PBEsol predicts that the point defect Ga_In (q = 0) in In2Ga2Al3Sb7 (indium gallium aluminum antimonide) (Imm2) (28-atom host supercell) has a calculated maximum gap around the Fermi energy of 0.348 eV and a calculated highest occupied to lowest unoccupied eigenvalue gap of 0.348 eV.
r2SCAN predicts that Sn substituting for Fe (next to 8 Fe) in Fe3Si (Fm-3m) (1 in 24) has an electronic DOS in a window of about ±0.4 eV centered on the Fermi energy of 0.767 states/eV per atom, a degree of spin polarisation around EF of -47.05 %, a total magnetic moment per cell of 50.22 μB and a maximum spin magnetic moment on a single atom of 2.740 μB.
PBEsol gives the point defect Si_Ge (q = 0) in GeSi3 (Cmcm) (32-atom supercell at +2.4% (010) epitaxial strain) an average nearest-neighbor outward relaxation at the defect site of -0.037 angstrom and a largest displacement of a host atom of 0.039 angstrom.
r2SCAN gives the point defect V_Ni (q = 0) (next to 9 Ni and 3 Sn) in Ni5Sn intermetallic (R32) (24-atom host supercell) an electronic DOS in a window of about ±0.4 eV centered on the Fermi energy of 1.087 states/eV per atom, a degree of spin polarisation around EF of -48.54 % and a maximum spin magnetic moment on a single atom of 0.551 μB.
r2SCAN gives Zr5W intermetallic (P-1) an electronic DOS in a window of about ±0.4 eV centered on the Fermi energy of 1.256 states/eV per atom.
r2SCAN gives SrPt2CuGa intermetallic (I-4m2) a lattice parameter a of 4.213 angstrom, a cell parameter along the c axis of 10.91 angstrom, a ρ of 10.48 g/cc, an average distance from each atom to its closest neighbor of 2.681 angstrom and a separation of the closest pair of atoms of 2.537 angstrom.
MS-B86bl gives the point defect Ta_Mg in karrooite (magnesium dititanate) (Cmcm) (1 in every 6 substituted) a calculated maximum gap around the Fermi energy of 3.368 eV and a calculated highest occupied to lowest unoccupied eigenvalue gap of 0.044 eV. In the lab, undoped MgTi2O5 (pseudobrookite, Cmcm) shows a band gap of 3.4 eV.
HSE06 predicts that In8Sn3 intermetallic (C2/m) (remark: doubtful: it includes the strain energy of another functional's geometry) has a heat of formation of 0.04 eV/atom.
HSE06 predicts that a neutral N vacancy (site 3 of 3) in TaW4N5 (P-6m2) (40-atom cell, from the pure elements) (remark: doubtful: it includes the strain energy of another functional's geometry) has a defect formation enthalpy ΔHf of -0.79 eV.
LDA gives the point defect Ga_Si in N4SiSnZn2 (Pmn21) (1 in every 4 substituted) (remark: doubtful: it includes the strain energy of another functional's geometry) a substitution energy of 3.73 eV.
HSE06 predicts that the GeS2SiY4(100) surface (I-4m2) (14.1-Å-thick slab) has an electronic DOS in a window of about ±0.2 eV centered on the Fermi energy of 0.143 states/eV per atom.
PBEsol predicts that the point defect Co_Ti in r-Al2Ti (1 in every 8 substituted) has a substitution energy of 1.14 eV.
PET-OMAD-S (machine-learned potential) predicts that the (10-10) facet of Ta2PdAl3 intermetallic (P63/mmc) (13.4-Å-thick slab) has a surface energy of 2.21 J/m2.
r2SCAN gives the (110) facet of MgY5Sc4 intermetallic (P4/mmm) (7.3-Å-thick slab) a work function φ of 3.02 eV.
r2SCAN gives the (001) facet of ruthenium diselenide (RuSe2) (Pa-3) (12.0-Å-thick slab) a CBM depth below vacuum of 4.39 eV.
MS1 predicts that Br2Li5N (Immm) has a calculated band gap of 2.98 eV.